| compound | space group | case | functional | average outward displacement of the defect's nearest neighbors [Å] | largest host-atom relaxation distance [Å] |
|---|---|---|---|---|---|
| ReCl2Br2 | Immm | neutral Cl-on-Br antisite (site 1 of 2), 30-atom cell | r2SCAN+D3(BJ) | 0.000 | 0.025 |